DFT results

HSE06 predicts that CsHgN3O6 in R3 (-3% biaxial strain in the (0001) plane) (remark: doubtful) has a direction-averaged hole mass mh (harmonic mean) of 1.214 m₀.